Simulation summary

With r²SCAN+rVV10, we obtain for the CsCo₂P₂ (001) surface (I4/mmm) (nonmagnetic calculation) a surface energy γ of 0.5 J/m2.